Simulation summary

Compound	Space group	Case	Method	Remark	Result
ZrMo<sub>3</sub>S<sub>7</sub>Te	Pm, monoclinic	-	r2SCAN+D3(BJ)	-	calculated band gap 0.00 eV
GaPd<sub>6</sub>Zr	Amm2, orthorhombic	-	r2SCAN meta-GGA	-	energy of formation -0.68 eV/atom
Au<sub>2</sub>Pd<sub>2</sub>AgNi	P3m1, trigonal	-	MACE-MPA-0 (machine-learned potential)	-	lowest optical phonon at the zone centre (negative if imaginary) 47.66 cm⁻¹
Sn<sub>3</sub>In<sub>5</sub>AuPd<sub>3</sub>	Cm, monoclinic	-	SevenNet-0 (machine-learned potential)	-	bulk modulus 64 GPa
Au2CuAs	P4/mmm	-	MS0	-	density of states within about 0.2 eV of the Fermi level 0.280 states/eV per atom
In<sub>3</sub>Sc<sub>5</sub>	P4/mmm, tetragonal	-	DFT (PBEsol)	-	density of states within about 0.2 eV of the Fermi level 1.063 states/eV per atom
NiPt<sub>2</sub>Co<sub>3</sub>Mo<sub>2</sub>	I-4m2, tetragonal	-	PET-OMat-S (machine-learned potential)	without LO-TO splitting	top optical phonon 244 cm-1
Na2BrI	-	sheet	r2SCAN meta-GGA	-	calculated smallest direct gap 4.795 eV
HgCu<sub>2</sub>GeSe<sub>3</sub>Te	Cm, monoclinic	-	vdW-DF-cx	-	density of states within about 0.2 eV of the Fermi level 0.050 states/eV per atom
TiZrVTe6	Cm	-	HSE06 hybrid DFT	doubtful: it includes the strain energy of another functional's geometry	energy of formation -0.82 eV/atom
VSc<sub>2</sub>AsO<sub>8</sub>	Amm2, orthorhombic	-	r2SCAN meta-GGA	doubtful	mean electron mass 2.02 m_e
NbTaB<sub>4</sub>	Cmmm, orthorhombic	-	HSE06 hybrid DFT	-	calculated band gap 0.00 eV
Bi<sub>2</sub>NiRuTi<sub>2</sub>	I-42d, tetragonal	using the Ti<sub>2</sub>RuNiSb<sub>2</sub> cell parameters	DFT (PBEsol)	-	hole mass (harmonic mean over directions) 0.735 m_e
SnCo<sub>2</sub>Fe	P4/mmm, tetragonal	(001)-plane biaxial strain: +0.8%	DFT-LDA	-	calculated band gap 0.00 eV
Ag<sub>4</sub>Mg<sub>2</sub>Ca	I4/mmm, tetragonal	using the BaMg<sub>2</sub>Ag<sub>4</sub> cell parameters	WC	-	calculated band gap 0.00 eV
YMn2O6	P-31m	-	r2SCAN meta-GGA	-	volume 11.2 Å³/atom
Hg<sub>3</sub>Cd<sub>5</sub>Se<sub>6</sub>Te<sub>2</sub>	R3m, rhombohedral	-	DFT (PBEsol)	-	energy of formation -0.38 eV/atom
GaMn<sub>2</sub>Ta	P4/mmm, tetragonal	(001)-plane biaxial strain: +2.4%	PBEsol+SOC	-	density of states within about 0.2 eV of the Fermi level 0.706 states/eV per atom; largest spin moment on one atom 1.171 μB; largest orbital moment on one atom, in size 0.040 μB
PbGeSi<sub>4</sub>N<sub>8</sub>	I-4, tetragonal	strained +3% in shear between [100] and [001]	GFN1-xTB (tight binding)	doubtful	hole mass (harmonic mean over directions) 1.956 m_e
SrPbO3	R-3c	-	r2SCAN meta-GGA	-	mean electron mass 0.47 m_e
Sc<sub>4</sub>AlN<sub>5</sub>	I4/m, tetragonal	-	PET-MAD-S 1.6 (machine-learned potential)	-	elastic constant C44 179.5 GPa; Poisson's ratio (Hill average) 0.185; longitudinal speed of sound in a polycrystal 10.01 km/s; transverse speed of sound in a polycrystal 6.223 km/s; elastic Debye temperature 926.0 K
Ag<sub>2</sub>Pd<sub>5</sub>S	I4mm, tetragonal	-	PET-OMat-S (machine-learned potential)	-	volume 16.4 Å³/atom
HfNbS4	C2/m	-	DFT-LDA	doubtful: it includes the strain energy of another functional's geometry	energy of formation -1.41 eV/atom
NbScSr<sub>2</sub>O<sub>6</sub>	I4/m, tetragonal	-	r2SCAN+rVV10	-	calculated smallest direct gap 3.508 eV